r2SCAN+SOC run on Fe2GeSi (P4/mmm), Al substituting for Si, 1 in 8 finished: substitution energy = -0.46 eV
MACE-MPA-0 (machine-learned potential) run on BaSr2O (Fd-3m), K substituting for Sr, 1 in 16 finished: substitution energy = 1.08 eV
PET-OMat-S (machine-learned potential) run on Al3BaPd2 (P6/mmm), Cu_Pd center, 1 in every 12 substituted finished: substitution energy = 1.10 eV
r2SCAN run on MgMoN2 (P63/mmc), Na substituting for Mo, 1 in 8 finished: substitution energy = 6.28 eV
HSE06 run on Na5CuO2S (P4/mmm), Mg substituting for Cu, 1 in 4 (remark: doubtful: it includes the strain energy of another functional's geometry) finished: substitution energy = -0.29 eV
HSE06 run on rutile GeO2 (P42/mnm), Co substituting for Ge, 1 in 8 (remark: doubtful: it includes the strain energy of another functional's geometry) finished: substitution energy = 2.78 eV
LDA run on Ge6Si3C (I-4m2), B substituting for C, 1 in 5 (remark: doubtful: it includes the strain energy of another functional's geometry) finished: substitution energy = -1.64 eV
LDA run on CZn (P-3m1), B_C center, 1 in every 18 substituted (remark: doubtful: it includes the strain energy of another functional's geometry) finished: substitution energy = -0.07 eV
PET-OMAD-S (machine-learned potential) run on Ge3Si2Sn2 (Cm), Ga_Sn center (site 2 of 4), 1 in every 12 substituted finished: substitution energy = -0.19 eV
r2SCAN run on PtSbSe (P3m1), Ge_Sb center, 1 in every 9 substituted finished: substitution energy = 0.54 eV
LDA run on CoNiSi3Ta (R3m), Au_Co center, 1 in every 4 substituted (remark: doubtful: it includes the strain energy of another functional's geometry) finished: substitution energy = 2.54 eV
PET-OMat-S (machine-learned potential) run on Co3Si5V (I-4m2), Pd_Co center (next to 8 Si), 1 in every 12 substituted finished: substitution energy = 0.27 eV